Mn3Ni2PdAs3 (I-4m2, #119); r2SCAN; bulk elastic modulus 119 GPa
ScHfSi2 (Amm2); r2SCAN; bulk elastic modulus 132 GPa
CaYb2Mg3Si3 (Amm2, #38); r2SCAN; bulk elastic modulus 57 GPa
L21 GdCu2In; PBE; bulk elastic modulus 81 GPa
perovskite DyNiO3 (Pnma, #62); PBE; bulk elastic modulus 180 GPa
Rb2AgNbS4 (Fddd); r2SCAN; bulk elastic modulus 18 GPa
GdNiAl (P-62m); r2SCAN; bulk elastic modulus 94 GPa
Au5In (P6322); r2SCAN; bulk elastic modulus 138 GPa
IrPb (P6/mmm); r2SCAN; bulk elastic modulus 144 GPa
TaPd2 (Immm); PBE; bulk elastic modulus 207 GPa
ScGa (Cmcm); r2SCAN; bulk elastic modulus 83 GPa
La2Au2ZnGe (Pmmn, #59), without spin polarization; r2SCAN; bulk elastic modulus 80 GPa